Relaxed structures from a DFT study of the reaction IrCl(CO)3* → IrCl(CO)2* + CO* on Si-terminated IrSi(011) (axes b < a < c) precovered with 7.6 Cl per nm²

They can include metastable forms and reference structures, such as a clean host or a free molecule. Learned potentials proposed many of the starting structures, and made any amorphous part.

A slab (Cl12Ir48Si48), relaxed in rev-vdW-DF2 with the first 48 atoms held:
108
Lattice="13.176 0 0 -5.5698 11.9409 0 0 0 25" pbc="T T F"
Si 6.923 2.416 6
Si -0.296 2.818 6
Si 2.237 5.401 6
Si 8.194 5.803 6
Si -2.449 8.386 6
Si 3.507 8.788 6
Si 6.04 11.371 6
Si -1.179 11.774 6
Ir 0.398 0.6 6.788
Ir 4.62 2.107 6.788
Ir 8.888 3.585 6.788
Ir -0.066 5.092 6.788
Ir 4.201 6.571 6.788
Ir 8.423 8.078 6.788
Ir -0.485 9.556 6.788
Ir 3.737 11.063 6.788
Ir 6.696 0.194 7.05
Ir 10.963 1.672 7.05
Ir 2.009 3.179 7.05
Ir 6.277 4.657 7.05
Ir -2.677 6.164 7.05
Ir 1.59 7.643 7.05
Ir 5.812 9.15 7.05
Ir -3.096 10.628 7.05
Si 2.703 0.961 7.837
Si 8.66 1.364 7.837
Si 11.193 3.947 7.837
Si 3.973 4.349 7.837
Si 6.506 6.932 7.837
Si -0.713 7.334 7.837
Si 1.82 9.917 7.837
Si 7.777 10.319 7.837
Si 12.434 0.724 8.916
Si 5.215 1.126 8.916
Si 7.747 3.709 8.916
Si 0.528 4.111 8.916
Si 3.061 6.694 8.916
Si 9.018 7.096 8.916
Si -1.625 9.68 8.916
Si 4.331 10.082 8.916
Ir 10.131 0.415 9.704
Ir 1.222 1.894 9.704
Ir 5.444 3.401 9.704
Ir 9.712 4.879 9.704
Ir 0.758 6.386 9.704
Ir 5.025 7.864 9.704
Ir -3.929 9.371 9.704
Ir 0.339 10.849 9.704
Ir 7.521 1.522 9.919
Ir -1.375 2.979 9.886
Ir 6.64 10.464 9.883
Ir 3.309 0.005 9.957
Ir 2.852 4.516 9.993
Ir 7.125 5.967 9.972
Ir -1.843 7.469 9.956
Ir 2.421 8.942 9.975
Si 9.502 2.65 10.741
Si 7.327 8.256 10.726
Si 2.606 11.266 10.733
Si -4.552 11.606 10.746
Si 3.492 2.301 10.773
Si -1.17 5.248 10.777
Si 4.854 5.646 10.784
Si 0.138 8.622 10.775
Si 8.636 5.07 11.839
Si 1.392 5.541 11.845
Si -3.26 8.481 11.824
Si -0.732 11.155 11.846
Si 0.128 2.123 11.857
Si 6.098 2.525 11.882
Si 3.935 8.081 11.88
Si 5.222 11.459 11.893
Ir 10.998 1.838 12.476
Ir 5.959 9.227 12.456
Ir 6.859 0.335 12.597
Ir 2.075 3.313 12.62
Ir 6.344 4.801 12.636
Ir -2.594 6.28 12.573
Ir -3.033 10.768 12.578
Ir 1.649 7.778 12.71
Ir 3.309 10.298 12.719
Ir 4.164 1.389 12.783
Ir 3.708 5.84 12.826
Ir 7.987 7.353 12.829
Ir -0.953 8.867 12.846
Ir 7.499 11.828 12.751
Ir 8.444 2.871 12.875
Ir -0.528 4.393 12.876
Si 1.013 10.069 13.411
Si 9.138 0.621 13.62
Si 1.867 0.978 13.633
Si 8.038 9.636 13.65
Si 4.319 3.628 13.687
Si 10.476 3.856 13.748
Si -0.398 6.667 13.714
Si 5.697 7.057 13.651
Cl 0.86 3.651 14.745
Cl 7.191 3.806 14.746
Cl 9.337 6.576 14.707
Cl -2.231 9.837 14.73
Cl 2.516 6.811 14.777
Cl 9.398 0.363 15.657
Cl 2.029 0.86 15.694
Cl 5.661 7.129 15.716
Cl 7.83 9.809 15.697
Cl 4.204 3.636 15.756
Cl 10.539 3.76 15.811
Cl -0.531 6.734 15.783
